Computed values

r2SCAN run on GeTe3I2 (R-3m) finished: DOS effective mass of electrons mde = 0.54 m_e, smallest principal value of the conduction-band effective mass tensor = 0.19 m_e, m*e along the heaviest axis = 0.99 m_e, interband spacing to the next-higher band at the electron band edge = 0.37 eV, valence-band DOS effective mass = 3.89 m_e, minimum eigenvalue of the hole effective-mass tensor = 0.56 m_e
r2SCAN+rVV10 run on LiCsO (P2_1/c) finished: magnetic moment = 0.00 Bohr magnetons per atom
r2SCAN+rVV10 run on tantalum trisulfide (TaS3) (P2_1/m) finished: volumetric mass density = 6.37 g cm⁻³, signed distance to the hull of all other phases (positive above) = 46 meV per atom, cohesive energy per atom = 5.31 eV atom⁻¹, density of states at the Fermi level = 0.23 per eV per atom; vs experiment: TaS3 (phase not stated): density = 5.959 g/cm³ (x-ray)
r2SCAN run on Sn2Cs2O3 (R-3m), temperature: 300, carriers: holes, doping: 19 finished: DP constant for holes = 0.9 eV, optical dielectric constant (AMSET input) = 4.4, static dielectric constant used in AMSET = 9.4, ħω_po = 25 meV, AMSET input longitudinal modulus = 52 GPa